Simulation summary

CCSD(T)//ωB97X-D3(BJ) gives the gas-phase dissociative ionization e⁻ + AlCl2(NMe2) → AlCl(NMe2) + Cl⁺ + 2 e⁻ (remark: not checked against measurements) a reaction threshold energy from thermochemistry at 0 K of 18.00 eV. r2SCAN+rVV10 predicts that polar orthorhombic (Pca21) ZrO2 with Sc on 6.25% of the cation sites and compensating vacancies on 1.56% of the O sites (clamped to the polar phase's (111) plane at -1% biaxial strain, in its own lowest orientation, one quasi-random Zr30Sc2O63 cell) has a mean Sc charge state from Bader partitioning, positive for electron loss of 2.11 e, a mean Zr charge state from Bader partitioning, positive for electron loss of 2.69 e and a mean O charge state from Bader partitioning, positive for electron loss of -1.35 e. r²SCAN gives the asymmetric 43.2° grain boundary (5 -8 4)/(-10 -2 1) (Σ35) in L12 Zr3Al a largest interstitial site radius, center to nearest nucleus of 2.41 Å. B2GP-PLYP-D3(BJ)//ωB97X-D3(BJ) predicts that gaseous Mo(NtBu)H2 (name: (tert-butylimido)dihydridomolybdenum) (remark: the singlet is spin-contaminated, so the true gap is probably about twice this) has a ΔE_elec(singlet − triplet) of 0.24 eV. PBEsol + dilute-defect thermodynamics predicts that cubic Al2Sc in Fd-3m (off-stoichiometric, +0.2 at.% Sc) (remark: the same calculation in r2SCAN missed its lab check on diffusion in compounds) has an Ea,eff(V_Al, 300 °C), formation plus migration of 1.51 eV, an Ea,eff(V_Sc, 300 °C), formation plus migration of 3.96 eV, an effective activation energy for diffusion via the Al antisite-vacancy pair at 300 °C (formation + migration) of 7.03 eV, an effective activation energy for diffusion via the Sc antisite-vacancy pair at 300 °C (formation + migration) of 1.54 eV and an effective Ea of diffusion by the divacancy mechanism at 300 °C, sum of formation and migration energies of 4.70 eV. PBEsol on HSE06 geometries gives Y_In in bixbyite In2O3 in Ia-3 (charge +1, spin 1/2, on the In site with 6 O at a mean 2.19 Å, about C2 symmetry, nucleus: Y with 6 O at 2.19 to 2.30 Å, part of the defect, 3.69 Å from the atom with the most spin) a spin density integrated over the atom's Voronoi cell of 0.000 electrons. r2SCAN+rVV10 gives rock salt-type AlN:Ga (33.3% of cations) (relaxed lattice parameters and positions (zero stress), one Al32Ga16N48 SQS, no configurational averaging) a lattice parameter a of 4.097 Å. HISS gives a substitutional nitrogen impurity (N_O) in amorphous In-Ga-Zn-O of composition In:Ga:Zn = 4:2:3 (original local environment of the O site: 1 Ga at 1.88 Å, 2 Zn at 2.05 and 2.06 Å, 1 In at 2.41 Å) (remark: a learned potential made the glass; not checked against measurements, and a related check on crystals missed; a single hole may be bound too weakly; one site in one model) a correlation energy U including structural relaxation of -0.55 eV. r2SCAN+rVV10 gives a 2-atom Rh cluster on bare NiAl(110) (lowest form found, unreacted with the surface) (remark: this method missed its lab check) a binding energy per atom relative to isolated adatoms (positive = bound) of 0.17 eV, an adatom detachment energy (one atom, final state an isolated adatom) of 0.35 eV, an excess energy per atom relative to the bulk metal of 1.01 eV and an Eb/n relative to isolated gas-phase atoms (positive = bound) of 4.78 eV. rev-vdW-DF2 gives EtI adsorbed on bare W(110) (intact molecule, surface coverage 0.88 nm^-2) (remark: at best metastable, as a reacted form is lower in r2SCAN+rVV10) a min. d(I–W), adsorbate I to surface W of 2.83 Å. r²SCAN gives the jump of one solute Co atom into a neighboring Ta vacancy in cubic Ta in Im-3m (jump vector (0.5, 0.5, 0.5) in fractional coordinates, jump length 2.86 Å) (remark: not checked against measurements) an activation barrier for the jump of 1.03 eV. r2SCAN with HSE06 band edges predicts that an Er substitutional in Ge (remark: an unsure finite-size correction; not converged with the cell's size; spin-orbit coupling matters here, and is left out; a charge may not be stable; this method missed its lab check; 4f levels left out) has a transition level ε(+1/-1) measured from the VBM of 0.06 eV and a transition level ε(+1/-1) measured down from the CBM of 0.70 eV.